We ran RPBE//rev-vdW-DF2 on H2 adsorbed on Ru(0001) precovered with 11.8 F per nm² (1.02 nm² cell) (remark: a rough estimate, and no saddle) and found that its ΔE_pen of the molecule through the layer, relative to the free gas-phase molecule is 0.53 eV. When Al(CH3)2Cl* on Al-terminated RuAl(100) at a preadsorbed EtCp coverage of 2.5 nm⁻² (1.61 nm² cell) is calculated with optB88-vdW//rev-vdW-DF2 (remark: the search may have missed a lower arrangement of the layer; a rough estimate, and no saddle), the ΔE_pen of the molecule through the layer, relative to the free gas-phase molecule is 0.05 eV.